Computed values

Within DFT (r2SCAN), tetragonal Pd5Zn4In (space group P4/mmm) is found to have a mean Bader charge (Pd) of -0.50 e, a mean Bader charge (Zn) of 0.48 e and a mean Bader charge (In) of 0.60 e.
orthorhombic C4H6N8O4 (space group Fdd2) was studied in r2SCAN+rVV10, where its mean Bader charge (C) equals 1.23 e, its mean Bader charge (H) equals 0.40 e, its mean Bader charge (O) equals -0.54 e and its mean Bader charge (N) equals -0.65 e.
LiSr2Ge3 (space group Fddd) was studied in DFT (r2SCAN), where its mean Bader charge (Li) equals 0.83 e, its mean Bader charge (Sr) equals 1.37 e and its mean Bader charge (Ge) equals -1.19 e.
orthorhombic Li2Ba4Cd3As6 (space group Cmcm) was studied in r2SCAN+rVV10, where its mean Bader charge (Li) equals 0.87 e, its mean Bader charge (Ba) equals 1.30 e, its mean Bader charge (Cd) equals 0.36 e and its mean Bader charge (As) equals -1.34 e.
Within DFT (r2SCAN), tetragonal TiRh4 (space group I4/m) is found to have a mean Bader charge (Ti) of 1.54 e and a mean Bader charge (Rh) of -0.39 e.
Within r2SCAN+rVV10, triclinic C10H18N8O14U (space group P-1) is found to have a mean Bader charge (U) of 3.06 e, a mean Bader charge (C) of 0.50 e, a mean Bader charge (O) of -0.61 e, a mean Bader charge (N) of -0.23 e and a mean Bader charge (H) of 0.12 e.
Tb5Pd2In4 (space group Pbam) was studied in DFT (r2SCAN), where its mean Bader charge (Tb) equals 1.39 e, its mean Bader charge (Pd) equals -1.50 e and its mean Bader charge (In) equals -0.99 e.
Cs4U3PuS8 (space group R-3m) was studied in r2SCAN+rVV10, where its mean Bader charge (Cs) equals 0.77 e, its mean Bader charge (U) equals 1.95 e, its mean Bader charge (Pu) equals 1.73 e and its mean Bader charge (S) equals -1.33 e.
Within DFT (r2SCAN), rhombohedral Ba4SrIn2 (space group R-3m) is found to have a mean Bader charge (Ba) of 0.89 e, a mean Bader charge (Sr) of 1.09 e and a mean Bader charge (In) of -2.32 e.
Within DFT (r2SCAN), Sc2Au3In5 (space group Cmc21) is found to have a mean Bader charge (Sc) of 1.56 e, a mean Bader charge (Au) of -1.45 e and a mean Bader charge (In) of 0.24 e.
Within r2SCAN+rVV10, Cs4Ca3Cl10 (space group I4/mmm) is found to have a mean Bader charge (Cs) of 0.88 e, a mean Bader charge (Ca) of 1.58 e and a mean Bader charge (Cl) of -0.83 e.
Within DFT (r2SCAN), monoclinic Lu4C7 (space group P21/c) is found to have a mean Bader charge (Lu) of 1.91 e and a mean Bader charge (C) of -1.09 e.